Computed values

pre-reaction complex of the gas-phase protolysis PtF6 + HN(CH3)2 → Pt(N(CH3)2)F5 + HF, triplet by ωB97X-D3(BJ) => S − ΣS(free reactants) at 298 K, 1 bar -119.0 J/(mol K), sum of Hirshfeld atomic charges Σq over the fragment from reactant 1 -0.67 e, sum of atomic spin populations over the first reactant 1.01